Calculated properties

Q: What does PET-OMat-S+D3(BJ) (machine-learned potential) give for GeSe6Sn2 in C2/m, #12?
A: The shear modulus (Hill average) is 14.63 GPa, the Young's modulus (Hill average) is 37.98 GPa and the Poisson's ratio (Hill average) is 0.298.